[PET-OMat-S (machine-learned potential)] Mo4Pt3Rh [Cmm2, #35]: lowest zone-center optical phonon frequency (negative if imaginary) = 97.70 cm⁻¹
[DFT-HSE06] SrThF6 [R-3, #148]: lowest zone-center optical phonon frequency (negative if imaginary) = 35.45 cm⁻¹